Calculated properties

optB86b-vdW gives Sb8S3 [R-3m] a net magnetization of 0.00 μ_B/atom.
DFT-r2SCAN predicts that ScRuP [Pnma] has a net magnetization of 0.00 μ_B/atom.
r2SCAN+rVV10 predicts that Y2TeS [R3m] has a net magnetization of 0.00 μ_B/atom.
DFT-HSE06 predicts that Y3BiO7 [Cmcm] has a net magnetization of 0.00 μ_B/atom.
DFT-r2SCAN predicts that Pt5Ge [C2/m] has a net magnetization of 0.00 μ_B/atom.
DFT-r2SCAN predicts that Fe3Zn5 [Cmmm] has a net magnetization of 0.91 μ_B/atom.
r2SCAN+rVV10 predicts that BaPtBi [P-6m2] has a net magnetization of 0.00 μ_B/atom.
DFT-r2SCAN predicts that Cu2B2SeS3 [C2] has a net magnetization of 0.00 μ_B/atom.
DFT-r2SCAN predicts that Hf5Sn3C [P6_3/mcm] has a net magnetization of 0.00 μ_B/atom.
DFT-r2SCAN gives ScPtCu2 [Pmmn] a net magnetization of 0.00 μ_B/atom.
DFT-r2SCAN gives Hf2TiN [Cmmm] a net magnetization of 0.00 μ_B/atom.
r2SCAN+rVV10 gives BaY2O2 [I4/mmm] a net magnetization of 0.00 μ_B/atom.
r2SCAN+U predicts that Rb17Fe5O16 [Cm] (remark: the magnetic order is undecided) has a net magnetization of 0.13 μ_B/atom.
DFT-r2SCAN predicts that CrGa2 [P4/mmm] has a net magnetization of 0.00 μ_B/atom.
r2SCAN+rVV10 gives RbHfSe2 [P-3m1] a net magnetization of 0.00 μ_B/atom.
DFT-r2SCAN predicts that TaZnAl [Cmcm] has a net magnetization of 0.00 μ_B/atom.